Calculated properties

[ωB97M-V/SMD//B3LYP-D4 with 12 explicit outer waters] [In(C3H7NO2)(OH)(H2O)4]²⁺ dissolved in water, octahedral, singlet, ligand bound by 1 carboxyl O, protonated at amine N; ligand, in any protonation state: L-alaninate (remark: a structure keeps a stray imaginary mode): net intrinsic atomic orbital charge of the outer-sphere water molecules = 0.55 e
[ωB97M-V/SMD//B3LYP-D4 with 12 explicit outer waters] aqueous-phase [Ce(C2HO4)(H2O)8]3+, capped square antiprismatic, singlet, ligand bound by 1 carboxyl O, protonated at carboxyl O; ligand, in any protonation state: oxalate: net intrinsic atomic orbital charge of the outer-sphere water molecules = 0.87 e
[ωB97M-V/SMD//B3LYP-D4 with 12 explicit outer waters] [Sn(H2PO4)2(H2O)] dissolved in water, trigonal pyramidal, singlet, ligand bound by 2 phosphoryl O, protonated at phosphoryl O ×4; ligand, in any protonation state: phosphate: net intrinsic atomic orbital charge of the outer-sphere water molecules = 0.25 e
[ωB97M-V/SMD//B3LYP-D4 with 12 explicit outer waters] aqueous-phase [HfCl3(H2O)4]+, pentagonal dipyramidal, spin singlet: net intrinsic atomic orbital charge of the outer-sphere water molecules = 0.60 e